Calculated properties

- P63mc InN(11-20) on I-42d CuInS2(101): r2SCAN+rVV10 interfacial work of separation 1.06 J/m^2, d_min (film–substrate) 2.15 Å, interface dipole potential step ΔV -0.565 eV
- Mg (0001)/Ba2ZnO3 (010) interface: r2SCAN+rVV10 (remark: this method failed a lab check: work of separation) interfacial work of separation 0.284 J/m^2
- P41212 TeO2(110) on P63/mmc TlInS2(0001): r2SCAN+rVV10 interfacial work of separation 0.752 J/m^2, d_min (film–substrate) 2.59 Å, interface dipole potential step ΔV -0.396 eV
- SrN2O6 (100)/NaLuS2 (10-14) interface: r2SCAN+rVV10 interfacial work of separation 0.456 J/m^2, d_min (film–substrate) 2.33 Å, interface dipole potential step ΔV 0.311 eV
- Sc2O2S (0001)/SnO2 (110) interface: r2SCAN+rVV10 interfacial work of separation 0.860 J/m^2, d_min (film–substrate) 2.18 Å, interface dipole potential step ΔV -0.443 eV
- Rh2P (111)/Sc2O2S (0001) interface: r2SCAN+rVV10 (remark: this method failed a lab check: work of separation) interfacial work of separation 0.912 J/m^2
- Pd (111)/HfW2 (111) interface: r2SCAN+rVV10 interfacial work of separation 5.56 J/m^2, d_min (film–substrate) 2.66 Å, interfacial contact potential 0.279 eV
- rhombohedral MoS2 (0001)/Ta2O5 (100) interface: r2SCAN+rVV10 interfacial work of separation 0.391 J/m^2, d_min (film–substrate) 2.98 Å, interface dipole potential step ΔV -0.216 eV
- Ti5Si3 (10-10)/Zn2SnO4 (100) [spinel (110)] interface: r2SCAN+rVV10 (remark: this method failed a lab check: work of separation) interfacial work of separation 3.70 J/m^2
- Fe3C (010)/SiC (110) [F-43m] interface, fit 2: r2SCAN+rVV10 (remark: this method failed a lab check: work of separation) interfacial work of separation 4.13 J/m^2
- TbZn (110)/TiAl (101) interface: r2SCAN+rVV10 interfacial work of separation 2.78 J/m^2, d_min (film–substrate) 2.67 Å, interfacial contact potential -0.702 eV
- W2C (010)/Mg (0001) interface, fit 2: r2SCAN+rVV10 interfacial work of separation 2.98 J/m^2, d_min (film–substrate) 2.16 Å